DFT results

La$_2$HfRh$_4$Ge$_3$ (P$\bar{4}$m2, #115), +2% equibiaxial strain in (100), other strain components zero by MACE-MPA-0 (machine-learned potential) → E(ε) − E(0) 12.03 meV atom⁻¹, mean biaxial stress (tension positive) 4.676 GPa
L12 TiRh$_3$, strained +1.8% in shear between [110] and [001] by PET-MAD-S 1.6 (machine-learned potential) → E(ε) − E(0) 2.391 meV atom⁻¹, tangential stress 3.002 GPa
omega-phase Ti, ε = +1% along [0001], all other strain components zero by GFN1-xTB (tight binding) → E(ε) − E(0) 2.059 meV atom⁻¹, applied uniaxial stress (σ > 0 for tension) 2.344 GPa
In$_2$PAs (Pm, #6), +2.4% equibiaxial strain in (001), other strain components zero by PBEsol → E(ε) − E(0) 12.22 meV atom⁻¹, mean biaxial stress (tension positive) 3.005 GPa